Nb₈W in I4/mmm, no. 139 | DFT (PBEsol) | elastic stiffness coefficient c33: 276.7 GPa | elastic stiffness coefficient c44: 16.63 GPa | Poisson's ratio from the Hill-averaged bulk and shear moduli: 0.425 | polycrystalline P-wave velocity: 4.852 km/s | aggregate shear-wave velocity V_S: 1.752 km/s | elastic-constant Debye temperature T_D: 229.2 K
zinc telluride in C222, no. 21 | EV93 | median photon energy of the optical transitions: 3.668 eV
Rb₂NbCl₆ in Fm3̄m, no. 225, bismuth-for-niobium substitution, substitution level 1/4 | vdW-DF3-opt1 (remark: doubtful: the average over energy may be far from the value at the Fermi level itself, and can even change the other way) | N(E) within ~0.4 eV of E_F: 0.598 states/eV per atom
La₆SbTe₃S₂ in C2/m, no. 12 | DFT (PBEsol) | ΔE_f: -1.7 eV per atom